r2SCAN meta-GGA gives the In-Mn pair (In on Ag's site and Mn on Ag's site) in Ag (Fm-3m) (108-site supercell, 5.05 Å apart, on lattice sites 5.03 Å apart, sharing 2 host neighbours) a V_rel(pair) − ΣV_rel(isolated defects) of 0.4 Å^3, a maximum host-atom displacement of 0.04 Å, an In Bader charge of 0.46 e, a shortest indium-silver distance of 2.92 Å, a displacement of In from the ideal lattice site of 0.00 Å and a Mn Bader charge of 0.82 e.
r2SCAN meta-GGA predicts that the Ti-N pair (Ti on Al's site and interstitial N) in CuAl2 (I4/mcm) (θ phase structure, 96-site supercell, 1.92 Å apart, sharing 1 host neighbour, N beside 3 Al) has a V_rel(pair) − ΣV_rel(isolated defects) of 1.4 Å^3, a maximum host-atom displacement of 0.20 Å, a Ti Bader charge of 1.42 e, a shortest titanium-copper distance of 2.62 Å, a displacement of Ti from the ideal lattice site of 0.05 Å and a N Bader charge of -2.21 e.
r2SCAN meta-GGA predicts that the Al-F pair (Al on Ru's site and F off-centre on a vacant Ru site) in Ru (P63/mmc) (96-site supercell, 1.83 Å apart, on lattice sites 2.71 Å apart, sharing 3 host neighbours, F beside 4 Ru) has a V_rel(pair) − ΣV_rel(isolated defects) of 0.3 Å^3, a maximum host-atom displacement of 0.13 Å, an Al Bader charge of 2.11 e, a shortest aluminum-ruthenium distance of 2.60 Å, a displacement of Al from the ideal lattice site of 0.18 Å and a F Bader charge of -0.84 e.
r2SCAN meta-GGA predicts that the F-S pair, with F off-centre on a vacant Mo site and S on the Mo site, in Mo (Im3̄m, No. 229) (108-site cell, d_pair = 2.67 Å, site-to-site distance 2.73 Å, no host neighbors in common, CN(F–Mo) = 4) has a V_rel(pair) − ΣV_rel(isolated defects) of 0.8 Å^3, a maximum host-atom displacement of 0.12 Å, a F Bader charge of -0.78 e, a shortest fluorine-molybdenum distance of 2.16 Å, a displacement of F from the ideal lattice site of 1.12 Å and a S Bader charge of -1.01 e.
r2SCAN meta-GGA predicts that the Ti-O pair (Ti on Co's site and interstitial O) in Co (Fm-3m) (108-site supercell, 1.83 Å apart, sharing 3 host neighbours, O beside 3 Co) has a V_rel(pair) − ΣV_rel(isolated defects) of 1.1 Å^3, a maximum host-atom displacement of 0.36 Å, a Ti Bader charge of 1.46 e, a shortest titanium-cobalt distance of 2.52 Å, a displacement of Ti from the ideal lattice site of 0.05 Å and an O Bader charge of -1.10 e.
r2SCAN meta-GGA predicts that a pair of substitutional Mn and Ru atoms on the Cu sublattice of Cu (Fm3̄m, No. 225) (108 sites, pair separation 4.39 Å, site-to-site distance 4.37 Å, 2 host atoms adjacent to both, ferromagnetic (parallel) spins) has a V_rel(pair) − ΣV_rel(isolated defects) of -0.1 Å^3, a maximum host-atom displacement of 0.04 Å, a Mn Bader charge of 0.72 e, a shortest manganese-copper distance of 2.55 Å, a displacement of Mn from the ideal lattice site of 0.01 Å and a Ru Bader charge of -0.26 e.